Simulation summary

Formula & Space group & Method & Exciton Bohr radius (Wannier-Mott model) [Å] & E$_{b}$ (Wannier-Mott) [eV] \\
\hline
Na2MgSnTe4 & I-4 & the Wannier-Mott model (on r²SCAN's masses and permittivity) & 13.9 & 0.092 \\
KSn2I5 & I4/mcm & the Wannier-Mott model (on r²SCAN's masses and permittivity) & 11.0 & 0.110 \\
HgBe$_{2}$S$_{3}$ & No. 36 & the Wannier-Mott model (on r²SCAN's masses and permittivity) & 13.6 & 0.087 \\
CsSnCl$_{3}$ & No. 161 & the Wannier-Mott model (on r²SCAN's masses and permittivity) & 3.7 & 0.555 \\
Cu2Ga2Te3Se & C2 & the Wannier-Mott model (on r²SCAN's masses and permittivity) & 112.5 & 0.006 \\
NaLiCu$_{2}$Te$_{2}$ & No. 11 & the Wannier-Mott model (on r²SCAN's masses and permittivity) & 32.0 & 0.026 \\
zinc-blende GaP & F-43m & the Wannier-Mott model (on r²SCAN's masses and permittivity) & 60.3 & 0.013 \\
Ag$_{4}$SbSe$_{4}$Br & No. 82 & the Wannier-Mott model (on r²SCAN's masses and permittivity) & 43.6 & 0.018 \\
CsHgBr$_{3}$ & No. 152 & the Wannier-Mott model (on r²SCAN's masses and permittivity) & 4.3 & 0.415 \\
Sr$_{2}$Mg$_{3}$CdAs$_{4}$ & No. 156 & the Wannier-Mott model (on r²SCAN's masses and permittivity) & 50.0 & 0.018 \\
Mg$_{3}$As$_{2}$ & No. 122 & the Wannier-Mott model (on r²SCAN's masses and permittivity) & 22.0 & 0.046 \\
LiCaAs & No. 62 & the Wannier-Mott model (on r²SCAN's masses and permittivity) & 21.7 & 0.042 \\